DFT results

[LAK] SiGe (R-3m): calculated minimum direct band gap = 1.502 eV
[DFT-LDA] SrCoSi2 (I4/mmm), at 4 GPa: electronic DOS in a window of about ±0.2 eV centered on the Fermi energy = 0.447 states/eV per atom
[r2SCAN meta-GGA] Zr2SrBa3O8 (Amm2), under uniaxial strain of +1.5% in the [001] direction (remark: doubtful): hole eff. mass (directional harmonic avg.) = 1.957 m_e
[MACE-MPA-0 (machine-learned potential)] CoFe7 (P2/m): isotropic shear modulus μ (Hill approximation) = 99.48 GPa, Young's modulus (Voigt–Reuss–Hill average) = 258.2 GPa, ν_VRH = 0.297, longitudinal acoustic velocity (polycrystalline average) = 6.612 km/s, transverse sound velocity vt of the polycrystalline aggregate = 3.550 km/s, Debye temperature from elastic wave velocities = 518.0 K